Calculated properties

Compound  Functional  Remark  Ti-N separation at the saddle point for the dissociating bond [Å]  net Bader charge of the adsorbate at the transition state [e]  Zero-point vibrational energy correction to the forward reaction barrier [eV]
the reaction TiNF3* → TiF3* + N* on N/Ti-terminated TiN(100)  rev-vdW-DF2  the saddle has no imaginary mode on a rigid slab  2.79  -0.94  -0.03